| compound | symmetry | case | method | remark | result |
|---|---|---|---|---|---|
| reaction Ir(chd)* + O* → Ir* + cyclo[CH(O)CHCH2CH2CHCH]* on Ir(111) | - | chd: 1,3-cyclohexadiene | r2SCAN+rVV10//rev-vdW-DF2 | this method puts whole depositions too far uphill | reaction energy with each species adsorbed separately 1.02 eV |
| cubic rhodium aluminide (RhAl) | No. 221 | point defect Cu_Al | LAK + defect scattering theory | not checked against measurements; may not be converged with the cell's size | dρ_0/dc (c → 0) 3.71 μΩ cm per at.% |
| amorphous Al₂O₃ with 7.2 OH/nm² | - | reaction O-H* + Ru(tmm)(CO)3 → O-Ru(CO)3(tmm·H)* (Ru(tmm)(CO)3 = tricarbonyl(trimethylenemethane)ruthenium) at a full inhibitor layer of bis(dimethylamino)dimethylsilane (bound by SiMe2(NMe2)2 + H* → SiC4H12N* + C2H7N; 1.8 per nm²), 1.11 nm² supercell, gas pressure 10 Pa | transition-state theory on ωB97M-V//r2SCAN+rVV10 | not checked against measurements; an unconfirmed saddle; one patch of a glass that a learned potential made; the product can fall back, so it assumes a further step that takes 1 s; the slab has a lower form; with estimated vibrations | log10 of the net turnover frequency in s⁻¹ at 150 °C, neglecting competing reactions -21.2; log10 of the net turnover frequency in s⁻¹ at 250 °C, neglecting competing reactions -19.9; log10 of the net turnover frequency in s⁻¹ at 350 °C, neglecting competing reactions -18.9 |
| c-silicon | - | Au_Si-Oᵢ, charge 0, spin 1/2, about Cs symmetry, nucleus: Si with 4 Si at 2.35 to 2.36 Å, 2.36 Å from the atom with the most spin, mean of 2 alike | HSE06 hybrid DFT | - | Voronoi spin population of the atom 0.041 electrons; PAW-sphere s spin population of the atom 0.002 electrons; atomic p spin population ρp (PAW sphere) 0.011 electrons; Nd↑ − Nd↓ in the atom's PAW sphere 0.004 electrons |
| bare TiN(100) | - | tricarbonyl(cycloheptatriene)molybdenum adsorbed on a full inhibitor layer of butanal (bound by butanal → C4H7O* + ½ H2; 5.6 per nm²), 1.78 nm² cell | transition-state theory on optB88-vdW//r2SCAN+rVV10 | not checked against measurements; its electronic state is in doubt; with estimated vibrations | log10 of the molecular desorption rate constant in s⁻¹ at 150 °C 9.2; log10 of the molecular desorption rate constant in s⁻¹ at 250 °C 10.9; log10 of the molecular desorption rate constant in s⁻¹ at 350 °C 12.0 |
| amorphous SiO₂ with 4.1 OH/nm² | - | reaction O-H* + MoOF4 → O-MoOF3* + HF at a full inhibitor layer of acetic acid (bound by AcOH + OH* → C2H3O2* + H2O; 3.4 per nm²), 1.45 nm² supercell, gas pressure 10 Pa | transition-state theory on ωB97M-V//r2SCAN+rVV10 | not checked against measurements; one patch of a glass that a learned potential made; the slab has a lower form; with estimated vibrations | log10 of the net turnover frequency in s⁻¹ at 250 °C, neglecting competing reactions -8.3; log10 of the net turnover frequency in s⁻¹ at 400 °C, neglecting competing reactions -6.6; log10 of the net turnover frequency in s⁻¹ at 550 °C, neglecting competing reactions -5.5 |
| amorphous HfO₂ with 6.7 OH/nm² | - | reaction O-[C4H12NSi]* + HfCp2Me2 → O-Hf(C5H5)2Me* + [C4H12NSi]Me (HfCp2Me2 = bis(cyclopentadienyl)dimethylhafnium) at a full inhibitor layer of bis(dimethylamino)dimethylsilane (bound by SiMe2(NMe2)2 + H* → SiC4H12N* + C2H7N; 1.7 per nm²), less one molecule per cell,, 1.19 nm² supercell, gas pressure 10 Pa | transition-state theory on optB88-vdW//r2SCAN+rVV10 | not checked against measurements; an unconfirmed saddle; one patch of a glass that a learned potential made; other bonds change too; with estimated vibrations | log10 of the net turnover frequency in s⁻¹ at 150 °C, neglecting competing reactions -22.2; log10 of the net turnover frequency in s⁻¹ at 250 °C, neglecting competing reactions -17.6; log10 of the net turnover frequency in s⁻¹ at 350 °C, neglecting competing reactions -15.2 |
| reaction Ru(CH2CHCHCH2)(PhEt)* → Ru(PhEt)* + CH2CHCHCH2* on Ru(10-11) | - | PhEt: ethylbenzene | rev-vdW-DF2 | this method puts whole depositions too far uphill | reaction energy with each species adsorbed separately -0.10 eV |
| hydrogen interstitial (H_i) in amorphous In₂O₃ | - | 180-atom model no. 5 | HISS + transition-state theory with r2SCAN prefactors | a learned potential made the glass; the activation energy is too high, to judge by measurements | activation energy of the defect's diffusivity at charge +1, 100 to 400 °C 1.45 eV; log10 of the frequency factor D0 for diffusion in cm²/s, charge +1, 100–400 °C -0.8 |
| amorphous InGaZnO4 | - | Zn atom (bonded to 5 O; 2.81 Å from the defect) at an O vacancy holding two H (charge 0; as two H on metals; the missing O was bonded to 3 In and 1 Zn; nearest metals Zn at 1.9 Å, In at 2.2 Å, In at 2.2 Å, In at 2.3 Å and Zn at 3.0 Å) | LAK on r2SCAN geometries | such values missed their lab check; a learned potential made the glass | C_Q(⁶⁷Zn) 24.2 MHz |
| germanium Ge-Ge bond oxidation (aqueous, oxidizer H₂O₂, cluster model GeH₂(OH)-GeH₃) | - | 3 extra explicit H2O, [etchant] = 1 M, multistep oxidation pathway | ωB97M-V/SMD//B3LYP-D4 | this method missed its lab check | relative electronic energy of the pre-reactive complex (separated reactants set to zero) -33.9 kJ/mol; electronic energy change from the isolated reactants to the first TS (germanium–oxygen bond formation and 2 hydrogen transfers) 44.5 kJ/mol; electronic energy of INT (adduct) relative to infinitely separated reactants 43.3 kJ/mol; electronic energy of the second transition state relative to the separated reactants (Ge-O forms, Ge-Ge breaks and O-O breaks) 98.3 kJ/mol; electronic energy ΔE of the product complex referenced to the free reactants -414.7 kJ/mol |
| amorphous Ga-Zn-O with Ga:Zn = 1:1 | - | O atom (neighbours Zn at 1.92 Å (which has 4 O), Zn at 1.93 Å (5 O), Zn at 1.99 Å (4 O), Zn at 2.07 Å (4 O); 2.49 Å from the defect) at interstitial H (charge 0; as H on metal; nearest metals Zn at 1.7 Å, Zn at 2.4 Å, Ga at 2.6 Å, Zn at 2.9 Å and Ga at 3.0 Å) | LAK on r2SCAN geometries | a learned potential made the glass; this form is never the stable one in HSE06 | one-third of the trace of the ¹⁷O hyperfine tensor -49.2 MHz; ¹⁷O hyperfine coupling Axx (smallest-magnitude principal value) -27.5 MHz; intermediate-magnitude ¹⁷O A-tensor principal component -27.6 MHz; largest-magnitude ¹⁷O A-tensor principal component -92.6 MHz |
| the (012) twin boundary in monoclinic ZrO2 | - | - | r2SCAN meta-GGA | from thin grains and few k-points, so it can be tenths of an eV off; the two grains' band edges are offset, which narrows the gap; a lower structure may exist; may depend on the cell's size | position of the highest occupied level relative to the bulk valence band edge -0.10 eV; lowest unoccupied level minus the bulk CBM -0.01 eV |
| N-doped amorphous In-Ga-O (one N_O, In:Ga = 1:2) | - | mean over sites, Fermi level at the conduction band minimum, against ½N₂ and ½O₂ | HISS | a learned potential made the glass; not checked against measurements, and a related check on crystals missed; a single hole may be bound too weakly | defect formation energy E^f[X^q] for q = 0 4.81 eV |
| TiF₄ on the bare p(2×2)-reconstructed Ge(100) surface with buckled dimers | - | undissociated, 0.78 molecules/nm² | r2SCAN+rVV10 in VASP | this method missed its lab check | energy of adsorption, negative when adsorption is favorable -0.67 eV |
| a single Mo adatom on Rh(110) | - | - | DFT (PBEsol) | - | nearest-neighbor Rh distance at the saddle point of the minimum-barrier hop 2.32 angstrom; adatom height at the transition state of the easiest hop, relative to the clean surface's outermost atom 0.95 angstrom; Bader charge at the transition state for the most favourable hop 0.72 e; magnitude of the adatom's Hirshfeld spin moment at the transition state of the lowest-barrier hop 0.00 μB |